formula & symmetry & case & method & remark & surface energy γ [J/m^2] \\
\hline
C49 hafnium digermanide & - & (110) facet, 7.3 Å film & MACE-MPA-0 (machine-learned potential) & - & 1.6 \\
Cd2HgSe2Te & Imm2 & (010) surface, 11.1 Å film & mBEEF & doubtful: it includes the strain energy of another functional's geometry & 0.2 \\
Ca$_6$NiAs$_2$ & P$\bar{6}$2m, No. 189 & (10$\bar{1}$0) facet, 20.4 Å film & r²SCAN+rVV10 & doubtful: it includes the strain energy of another functional's geometry & 0.6 \\
LiCaSb & Pnma & (001) surface, 16.4 Å film & PET-MAD-S 1.6 (machine-learned potential) & - & 0.8 \\
Ag$_2$CdSiS$_4$ & I$\bar{4}$2m, No. 121 & (100) facet, 11.0 Å film & r2SCAN meta-GGA & - & 0.7 \\
Pt2PdNi4 & R3m & (11-20) surface, 5.3 Å film & r²SCAN+rVV10 & doubtful: it includes the strain energy of another functional's geometry & 2.4 \\
Ni$_3$Te$_2$Se$_4$ & C2/m, No. 12 & (110) facet, 14.4 Å film & r²SCAN+rVV10 & doubtful: it includes the strain energy of another functional's geometry & 1.0 \\
Rb2CdCl2Br2 & I4/mmm & (001) surface, 8.4 Å film & DFT-LDA & doubtful: it includes the strain energy of another functional's geometry & 0.1 \\
HgZnS2 & Pmc21 & (010) surface, 6.9 Å film & HSEsol & doubtful: it includes the strain energy of another functional's geometry & 0.3 \\
Pd2Au6Al & C2/m & (110) surface, 5.8 Å film & HSE12s & doubtful: it includes the strain energy of another functional's geometry & 1.0 \\
NbNiAs & Pnma, No. 62 & (001) facet, 3.6 Å film & SevenNet-l3i5 (machine-learned potential) & - & 1.3 \\
Ca2GaGeAs & P21/m & (010) surface, 8.3 Å film & r2SCAN meta-GGA & - & 0.9 \\
CoPd$_4$Al$_5$ & P4/mmm, No. 123 & (101) facet, 11.6 Å film & GGA-PBEsol & - & 2.1 \\
ScPdP & Pnma & (001) surface, 14.9 Å film & GGA-PBEsol & - & 2.0 \\
BaV$_2$CoO$_8$ & P$\bar{3}$, No. 147 & (10$\bar{1}$0) facet, 8.9 Å film & r2SCAN meta-GGA & doubtful: the reference from which the result counts may be unsound & 0.6 \\
ordered Hf$_{0.8}$Ti$_{0.2}$N & I4/m, No. 87 & (110) facet, 19.9 Å film & r²SCAN+D3(BJ) & - & 2.9 \\
Cs$_2$NiBr$_5$ & I4mm, No. 107 & (100) facet, 7.5 Å film & PET-OMat-S (machine-learned potential) & - & 0.1 \\
Ba$_2$Au & I4/mcm, No. 140 & (100) facet, 3.9 Å film & HSEsol & doubtful: it includes the strain energy of another functional's geometry & 0.4 \\
Mg$_2$Cd$_3$Se$_2$Te$_3$ & Imm2, No. 44 & (100) facet, 8.9 Å film & HISS & doubtful: it includes the strain energy of another functional's geometry & 0.3 \\
ordered Mg$_{0.5}$Hg$_{0.5}$Se & Cm, No. 8 & (010) facet, 6.4 Å film & r2SCAN meta-GGA & - & 0.4 \\
Au$_3$Cu$_7$ & C2/m, No. 12 & (100) facet, 13.3 Å film & PET-OMat-S (machine-learned potential) & - & 1.3 \\
Sc5SeS5 & C2/m & (100) surface, 10.9 Å film & r2SCAN meta-GGA & - & 1.5 \\
NiCu & Pnma, No. 62 & (100) facet, 7.0 Å film & HSE06 hybrid DFT & doubtful: it includes the strain energy of another functional's geometry & 1.3 \\
KCuTe & P63/mmc & (11-20) surface, 8.8 Å film & DFT-LDA & doubtful: it includes the strain energy of another functional's geometry & 0.5 \\